Simulation summary

At the AM05 level, BaSrTi2O6 (Fm-3m) (remark: doubtful: the cell and its end members may not have kept one structure) shows an energy of mixing from SrTiO3 and BaTiO3 in the Pm-3m structure of 6.208 meV/atom.